Calculated properties

Within r²SCAN, a (100) slab of cubic SrPtSi (P213) (terminated by Si over Sr) is found to have an electron work function of 3.4 eV. Within r²SCAN, a (10-10) slab of hexagonal TbZnSn (P63/mmc) (terminated by half a layer of Tb over ZnSn) is found to have an electron work function of 3.3 eV. Within r²SCAN, a (100) slab of full-Heusler ScNi2Sn (terminated by 2 Ni over ScSn) is found to have an electron work function of 4.4 eV. Within r²SCAN, a (001) slab of tetragonal MnCo4Al5 (P4/mmm) (terminated by Al over Co, Al, Co, Al, Co, Al and Co) is found to have an electron work function of 3.6 eV. A (101) slab of tetragonal La3Nb2N6 (I4/mmm) (terminated by NbN over N) was studied in r²SCAN, where its electron work function equals 2.5 eV. A (110) slab of Heusler Ru2CrSn (terminated by Ru2CrSn over Ru2CrSn) was studied in r²SCAN, where its electron work function equals 4.4 eV. Within r²SCAN, the (10-1) surface of SrRhSi2 (P21/m) (ending in Sr over Rh) is found to have an electron work function of 2.5 eV. Within r²SCAN, a (100) slab of monoclinic Hf2TiPd4As4 (Pm) (terminated by Ti over Pd) is found to have an electron work function of 3.4 eV. The (011) surface of Sr4Ti4O11 (Amm2) (ending in half a plane of O over half a plane of O and Sr2Ti2O2) was studied in r²SCAN, where its electron work function equals 3.3 eV. Within r²SCAN, a (010) slab of orthorhombic ordered Hf0.5Zr1.5Ga (Fmm2) (terminated by Zr over 2 Ga) is found to have an electron work function of 3.3 eV. A (110) slab of cubic ordered Zr0.125Ti0.875N (Fm-3m) (terminated by half a layer of Ti4N4 over ZrTi3N4) was studied in r²SCAN, where its electron work function equals 3.6 eV. Within r²SCAN, a (001) slab of orthorhombic MnFe5 (Amm2) (terminated by Fe over Fe and Mn) is found to have an electron work function of 4.1 eV. The (100) surface of TiPd6In (P4/mmm) (ending in 4 Pd over TiPd2In) was studied in r²SCAN, where its electron work function equals 4.8 eV. Within r²SCAN, a (100) slab of cubic Laves phase HoIr2 (terminated by half a layer of Ho over 2 Ir) is found to have an electron work function of 3.9 eV. Within r²SCAN, a (100) slab of orthorhombic Pt3Ge2 (Cmcm) (terminated by Pt3Ge2 over Pt3Ge2) is found to have an electron work function of 4.9 eV. Within r²SCAN, a (101) slab of tetragonal Y2CoGa8 (P4/mmm) (terminated by Ga over Y) is found to have an electron work function of 3.4 eV. A (001) slab of tetragonal Ba8Bi4OF2 (I4/mmm) (terminated by Ba over Bi) was studied in r2SCAN+rVV10, where its electron work function equals 2.3 eV. Within r²SCAN, a (100) slab of triclinic Sr3OsO6 (P-1) (terminated by O over O and SrOs) is found to have an electron work function of 3.2 eV. The (10-12) surface of MgGa2 (P63/mmc) (ending in Ga over Ga and 2 Mg) was studied in r²SCAN, where its electron work function equals 4.0 eV. A (311) slab of tetragonal Sc2TiRh5B2 (P4/mbm) (terminated by 2 Rh over ScRhB) was studied in r²SCAN, where its electron work function equals 4.3 eV. A (100) slab of tetragonal BaPd2P2 (P4/mmm) (terminated by BaPd over PdP2) was studied in r²SCAN, where its electron work function equals 2.9 eV. A (001) slab of tetragonal Ag6CrSiO8 (I41/amd) (terminated by 4 O over Ag) was studied in r²SCAN, where its electron work function equals 7.0 eV. The (0001) surface of Mn5Ge3 (P63/mcm) (ending in half a plane of Mn over Mn3Ge3) was studied in r²SCAN, where its electron work function equals 4.0 eV. A (10-11) slab of trigonal PtCuSn2 (P-3m1) (terminated by Sn over Cu) was studied in r²SCAN, where its electron work function equals 4.4 eV.